Computed values

Compound; System; Theory; Shortest bond length C-H [Å]; Longest bond length C-H [Å]; Shortest bond length C-C [Å]; Longest bond length C-C [Å]; Height above the adsorbate-free surface's top heavy atom [Å]
α-cristobalite SiO₂(101) with 4.9 Q³ silanols/nm²; "C atom (in a molecule with no bond to the surface; bonded to 2 H and 2 C) of intact adsorbed (3-aminopropyl)triethoxysilane, coverage 0.61 per nm²"; r2SCAN+rVV10; 1.09; 1.10; 1.52; 1.54; 3.2